Computed values

At the HISS level, Ga₂InBN₄ in Pm, No. 6 shows a calculated direct gap Eg,dir of 3.138 eV.